Computed values

Calculations on RuF adsorbed on N-precovered Ru(0001) with 5.9 N atoms per nm² (1.02 nm² cell) with rev-vdW-DF2 yield a shortest Ru(adsorbate)–Ru(surface) bond length of 2.70 Å and an internal Ru-F bond length of the adsorbate of 1.87 Å.